DFT results

At the DFT (r2SCAN) level, Ba₅BiSn₂ (Fmmm, No. 69) shows a lattice constant a of 13.02 Å, a lattice constant b of 13.02 Å and a lattice constant c of 16.56 Å.
According to DFT (r2SCAN), BiN₂SnTi₄ (P6̄m2, No. 187) has a lattice constant a of 3.239 Å and a lattice constant c of 13.19 Å.
According to DFT (r2SCAN), ordered Sn₀.₅Ge₀.₅Si₂N₄ (Pm, No. 6) has a lattice constant a of 7.824 Å, a lattice constant b of 3.014 Å and a lattice constant c of 7.909 Å.
According to rev-vdW-DF2, P₃Sb (R3m, No. 160) has a lattice constant a of 3.630 Å, a lattice constant c of 23.04 Å, a density of 4.069 g/cm³, a mean distance to the nearest neighbour of 2.465 Å and a mean distance from Sb to its 3 nearest neighbours of 2.556 Å.